CoMo₆W (C2/m) was studied in DFT-r2SCAN (remark: not the ground state), where its average bond length from W to its 8 closest atoms equals 2.713 Å and its average bond length from Co to its 8 closest atoms equals 2.713 Å.